Computed values

Q: What does LAK + Landauer transport give for Cu at the Σ3 [1-10] symmetric tilt grain boundary with (111) boundary plane in bcc Mo (substituted for Mo, areal solute concentration 1.45 atoms/nm²) (remark: the same calculation in r2SCAN missed its lab check on pure metals' clean boundaries; may not be converged)?
A: The change in specific resistance relative to the clean grain boundary is 0.008 fΩ m², the ASR (area-specific resistance) is 0.815 fΩ m², the R̄ is 48.6 % and the ballistic Landauer conductance per unit area is 0.5968 ×10¹⁵ S/m².